Simulation summary

amorphous InGaZnO₄ with 6.9 OH/nm², reaction O-AlCl2* + H2O → O-AlCl(OH)* + HCl (co-reactant's ligand exchange; following O-H* + AlCl3 → O-AlCl2* + HCl; the grafted Al is bonded to one O and one OH of the surface), in-plane supercell area 1.16 nm²
functional: HSE06-D3(BJ)//r2SCAN+rVV10
remark: not checked against measurements; one patch of a glass that a learned potential made
ΔE_ads before reaction (negative if bound): -0.84 eV
overall reaction energy, from separated reactants to separated products: 0.47 eV
reaction energy ΔE, separated reactants → separated products, at the most favorable site found: 0.35 eV
energy of the adsorbed products relative to the separated reactants, before desorption: -0.03 eV
product desorption energy: 0.50 eV